Computed values

| formula | system | method | remark | core-level Co 2p3/2 binding-energy shift (relative to the substrate's own line) [eV] |
|---|---|---|---|---|
| adsorbate-free Co(0001) | surface Co atom (bonded to 9 Co, and to O of the adsorbate; 0.2 Å above the adsorbate-free surface's top heavy atom; one of 6 alike) beside reacted MeSO3H (split into CH3O2S (on Co) and OH (on Co)), surface coverage 1.19 nm⁻² | RPBE ΔSCF on r2SCAN+rVV10 geometries | its lab check passed, but had no case like this; other products may be lower; about the mean of a spin-split line | -0.19 |